Simulation summary

| Crystal | Functional | Remark | Result |
|---|---|---|---|
| the reaction Ru(C6H6)* + O* → Ru(cyclo[CCHCHCHCHCH])* + OH* on Ru(10-11) | rev-vdW-DF2 | - | C-H distance in the transition state (breaking bond) 1.49 Å; H-O distance in the transition state (forming bond) 1.21 Å; magnitude of the transition state's imaginary frequency (rigid slab) 1484 cm-1; net Bader charge on the adsorbate in the transition state -0.95 e; zero-point correction to the forward barrier -0.12 eV |
| dissociation of adsorbed CH₃OH into adsorbed CH₂OH and H on Mo(111) | rev-vdW-DF2 | - | C-H distance in the transition state (breaking bond) 1.48 Å; magnitude of the transition state's imaginary frequency (rigid slab) 824 cm-1; net Bader charge on the adsorbate in the transition state -0.29 e; zero-point correction to the forward barrier -0.18 eV |
| *CHCHC + *O → *CCHC + *OH on Rh(211) | rev-vdW-DF2 | a much lower path may exist | C-H distance in the transition state (breaking bond) 1.30 Å; H-O distance in the transition state (forming bond) 1.36 Å; magnitude of the transition state's imaginary frequency (rigid slab) 1325 cm-1; net Bader charge on the adsorbate in the transition state -1.18 e; zero-point correction to the forward barrier -0.18 eV |
| the reaction CH3C(O)CHC(O)CH2O* + O* → CH3C(O)CHC(O)CHO* + OH* on Cu(111) | rev-vdW-DF2 | - | C-H distance in the transition state (breaking bond) 1.30 Å; H-O distance in the transition state (forming bond) 1.34 Å; magnitude of the transition state's imaginary frequency (rigid slab) 1183 cm-1; net Bader charge on the adsorbate in the transition state -2.02 e; zero-point correction to the forward barrier -0.16 eV |
| dissociation of adsorbed CH₃NC(CH₃)NCH₂ into adsorbed CH₃NC(CH₃)NCH and H on Ir(111) | rev-vdW-DF2 | - | C-H distance in the transition state (breaking bond) 1.37 Å; magnitude of the transition state's imaginary frequency (rigid slab) 423 cm-1; net Bader charge on the adsorbate in the transition state -0.28 e; zero-point correction to the forward barrier -0.14 eV |
| *CH₂CH + *O → *CH₂C + *OH on Co(0001) | rev-vdW-DF2 | - | C-H distance in the transition state (breaking bond) 1.41 Å; H-O distance in the transition state (forming bond) 1.31 Å; magnitude of the transition state's imaginary frequency (rigid slab) 1496 cm-1; net Bader charge on the adsorbate in the transition state -1.21 e; zero-point correction to the forward barrier -0.12 eV |